Calculated properties

crystal	space group	system	method	remark	result
HgCd7S6Te2	P3m1	+2% biaxial strain in the (0001) plane	Stillinger-Weber (force field)	-	strain energy E$_{s}$ 7.253 meV/atom; ⟨σ$_{∥}$⟩ (tension positive) 2.095 GPa
Ba2ZrTiO6	P4/mmm	+1.5% biaxial strain in the (001) plane	rigid-ion Morse (force field)	-	strain energy E$_{s}$ 6.094 meV/atom; ⟨σ$_{∥}$⟩ (tension positive) 4.552 GPa
ordered ZnS$_{0.8}$Se$_{0.2}$	R3m, No. 160	under uniaxial strain of -2% in the [0001] direction	Stillinger-Weber (force field)	-	strain energy E$_{s}$ 2.354 meV/atom; uniaxial stress σ (positive in tension) -1.903 GPa
ordered GaTe$_{0.25}$Se$_{0.75}$	P3m1, No. 156	(0001) in-plane biaxial strain of +1%, no out-of-plane cell relaxation	PET-OMat-S+D3(BJ) (machine-learned potential)	-	strain energy E$_{s}$ 1.709 meV/atom; ⟨σ$_{∥}$⟩ (tension positive) 1.034 GPa
Sn4Ge4SeTe7	Cm	-0.75% biaxial strain in the (100) plane	DFT (PBEsol)	-	strain energy E$_{s}$ 0.732 meV/atom; ⟨σ$_{∥}$⟩ (tension positive) -0.525 GPa
ordered Mg$_{0.6}$Zn$_{0.4}$O	R$\bar{3}$m, No. 166	shear strain of +2.25% between the [1$\bar{1}$00] and [11$\bar{2}$0] directions	DFT (PBEsol)	-	strain energy E$_{s}$ 1.554 meV/atom; shear stress 2.370 GPa
Hf2VN3	P2/m	+2.4% biaxial strain in the (001) plane, other dimensions held	MACE-MPA-0 (machine-learned potential)	-	strain energy E$_{s}$ 20.18 meV/atom; ⟨σ$_{∥}$⟩ (tension positive) 11.57 GPa
MoSTe	-	nanosheet, biaxial strain ε$_{∥}$ = +1.5%	DFT (PBE)	-	strain energy E$_{s}$ 5.516 meV/atom; mean normal membrane stress (tension positive) 1.816 N/m
CSi$_{3}$	P3m1, No. 156	under uniaxial strain of -1.2% in the [0001] direction	PET-OMAD-S (machine-learned potential)	-	strain energy E$_{s}$ 1.761 meV/atom; uniaxial stress σ (positive in tension) -3.330 GPa
OsFeSb$_{3}$As	Pm, No. 6	under uniaxial strain of +3% in the [010] direction	SevenNet-l3i5 (machine-learned potential)	-	strain energy E$_{s}$ 3.157 meV/atom; uniaxial stress σ (positive in tension) 1.545 GPa
K$_{4}$CdP$_{2}$	R$\bar{3}$m, No. 166	under uniaxial strain of -0.8% in the [11$\bar{2}$0] direction	SevenNet-l3i5 (machine-learned potential)	-	strain energy E$_{s}$ 0.172 meV/atom; uniaxial stress σ (positive in tension) -0.189 GPa
NiAu$_{2}$O$_{4}$	I4$_{1}$/a, No. 88	+1% (001) biaxial strain	MACE-MPA-0 (machine-learned potential)	doubtful: it relaxed to a cell whose proportions differ from the given one's by over 8%	strain energy E$_{s}$ 1.967 meV/atom; ⟨σ$_{∥}$⟩ (tension positive) 2.538 GPa
ordered InP$_{0.6}$As$_{0.4}$	R3m, No. 160	under uniaxial strain of +0.5% in the [0001] direction	DFT (PBEsol)	-	strain energy E$_{s}$ 0.190 meV/atom; uniaxial stress σ (positive in tension) 0.482 GPa
HfZrSi2O8	I-4m2	+1.5% biaxial strain in the (001) plane	DFT (LDA)	-	strain energy E$_{s}$ 6.020 meV/atom; ⟨σ$_{∥}$⟩ (tension positive) 5.910 GPa
TaNb$_{2}$CO$_{2}$	Cm, No. 8	under uniaxial strain of +1% in the [010] direction	PET-OMat-S (machine-learned potential)	-	strain energy E$_{s}$ 1.136 meV/atom; uniaxial stress σ (positive in tension) 3.135 GPa
orthorhombic BaCl$_{2}$	-	(100) in-plane biaxial strain of +1.5%, no out-of-plane cell relaxation	PET-OMat-S (machine-learned potential)	-	strain energy E$_{s}$ 2.239 meV/atom; ⟨σ$_{∥}$⟩ (tension positive) 0.731 GPa
FeCr2S2Se2	C2/m	+0.8% biaxial strain in the (001) plane	MACE-MPA-0 (machine-learned potential)	-	strain energy E$_{s}$ 0.654 meV/atom; ⟨σ$_{∥}$⟩ (tension positive) 0.745 GPa
CsTlCl3	Fm-3m	-1% uniaxial strain along [110]	DFT (LDA)	-	strain energy E$_{s}$ 0.133 meV/atom; uniaxial stress σ (positive in tension) -0.130 GPa
6H-SiC	P6$_{3}$mc, No. 186	+1.2% (11$\bar{2}$0) biaxial strain	Tersoff (force field)	-	strain energy E$_{s}$ 4.922 meV/atom; ⟨σ$_{∥}$⟩ (tension positive) 6.237 GPa
CdI2-type SnSe$_{2}$	-	under uniaxial strain of +1.5% in the [11$\bar{2}$0] direction	PBE+D3(BJ)	-	strain energy E$_{s}$ 1.512 meV/atom; uniaxial stress σ (positive in tension) 1.248 GPa
Hf$_{7}$V	P$\bar{6}$m2, No. 187	+1% (0001) biaxial strain	DFT (PBEsol)	doubtful	strain energy E$_{s}$ 2.388 meV/atom; ⟨σ$_{∥}$⟩ (tension positive) 1.742 GPa
ZrNiSi$_{2}$	Pmn2$_{1}$, No. 31	under uniaxial strain of -3% in the [001] direction	PET-OMat-S (machine-learned potential)	-	strain energy E$_{s}$ 5.620 meV/atom; uniaxial stress σ (positive in tension) -4.490 GPa
rock-salt InAs	-	under uniaxial strain of -0.8% in the [110] direction	PET-MAD-S 1.6 (machine-learned potential)	-	strain energy E$_{s}$ 0.264 meV/atom; uniaxial stress σ (positive in tension) -0.485 GPa
Be4I5Br3	P1	-0.5% biaxial strain in the (001) plane	PET-MAD-S 1.6+D3(BJ) (machine-learned potential)	-	strain energy E$_{s}$ 0.106 meV/atom; ⟨σ$_{∥}$⟩ (tension positive) -0.098 GPa
Cr$_{2}$AgTe$_{4}$	Fd$\bar{3}$m, No. 227	(001) in-plane biaxial strain of +1%, no out-of-plane cell relaxation	PET-OMat-S (machine-learned potential)	-	strain energy E$_{s}$ 1.795 meV/atom; ⟨σ$_{∥}$⟩ (tension positive) 0.986 GPa
ordered Al$_{0.25}$Ga$_{0.75}$P	P$\bar{4}$3m, No. 215	+3% (001) biaxial strain	PBE+D3(BJ)	-	strain energy E$_{s}$ 14.30 meV/atom; ⟨σ$_{∥}$⟩ (tension positive) 3.634 GPa
hexagonal La2O3	P-3m1	-1.5% biaxial strain in the (0001) plane	DFT (PBEsol)	-	strain energy E$_{s}$ 5.682 meV/atom; ⟨σ$_{∥}$⟩ (tension positive) -3.761 GPa
BiIn$_{3}$O$_{6}$	R3, No. 146	(11$\bar{2}$0) in-plane biaxial strain of +2.4%, no out-of-plane cell relaxation	MACE-MPA-0 (machine-learned potential)	-	strain energy E$_{s}$ 13.47 meV/atom; ⟨σ$_{∥}$⟩ (tension positive) 6.065 GPa
cubic double perovskite Ba$_{2}$MgWO$_{6}$	-	under uniaxial strain of -3% in the [001] direction	DFT (PBE)	-	strain energy E$_{s}$ 6.492 meV/atom; uniaxial stress σ (positive in tension) -5.157 GPa
Nb$_{3}$MoSe$_{8}$	Pmm2, No. 25	+3% (010) biaxial strain	DFT (r2SCAN)	doubtful: it includes the strain energy of another functional's geometry	strain energy E$_{s}$ 5.198 meV/atom
ordered Ta$_{0.25}$Nb$_{0.75}$P	C2, No. 5	(010) in-plane biaxial strain of +3%, no out-of-plane cell relaxation	DFT (PBEsol)	-	strain energy E$_{s}$ 41.44 meV/atom; ⟨σ$_{∥}$⟩ (tension positive) 13.66 GPa
ordered ZnS$_{0.5}$Se$_{0.5}$	P3m1, No. 156	-1.2% (0001) biaxial strain	PET-OMAD-S (machine-learned potential)	-	strain energy E$_{s}$ 2.642 meV/atom; ⟨σ$_{∥}$⟩ (tension positive) -1.719 GPa